* α-cristobalite SiO2(101) at a hydroxyl coverage of 4.9 nm⁻² (one OH per silanol Si), reaction O-AlH2(NMe3)* + NH3 → O-AlH(NH2)(NMe3)* + H2 (co-reactant's ligand exchange; following O-H* + AlH3(NMe3) → O-AlH2(NMe3)* + H2; the grafted Al is bonded to one O of the surface), periodic cell with a 1.63 nm² cross section: transition-state theory on rev-vdW-DF2//r2SCAN+rVV10 (remark: r2SCAN+rVV10 missed its lab check on barriers; a barrierless path may exist) decadic logarithm of the unimolecular rate constant (s⁻¹) for reaction of the adsorbed complex at 300 °C 8.3, decadic logarithm of the unimolecular rate constant (s⁻¹) for reaction of the adsorbed complex at 400 °C 8.9